Simulation summary

* clean m-ZrO2(-111), Ga atom (bonded to 3 C, and to O of the surface) of intact adsorbed GaMe3, at a coverage of 0.75/nm²: HSE06 ΔSCF on r²SCAN+rVV10 geometries (remark: not checked against measurements) Ga 2p3/2 core-level shift with respect to Ga bound to 3 C in gaseous Ga(CH3)3 -1.59 eV